{"compound": "4H-SiC:Tl (P63mc, [Tl] = 1.3×10²¹ cm⁻³, 2.78% of C sites)", "system": "neutral dopants periodically arranged on hexagonal sites (4 Si neighbors, symmetry 3m), undoped lattice constants from r2SCAN, SOC omitted", "method": "TASK on r²SCAN geometries", "remark": "not checked against measurements; another form is close in energy, and other methods may prefer it", "calculated mean energy of the third-lowest majority-spin impurity band in the gap above the valence band edge [eV]": 2.05, "calculated bottom of the third-lowest majority-spin impurity band in the gap (above the valence band edge) [eV]": 1.63, "calculated top of the third-lowest majority-spin impurity band in the gap (above the valence band edge) [eV]": 2.36, "degree of filling of the third-lowest majority-spin impurity band in the band gap [%]": 83, "share on Tl of the third-lowest majority-spin impurity band in the gap [%]": 31, "share on Tl's neighbors of the third-lowest majority-spin impurity band in the gap [%]": 24}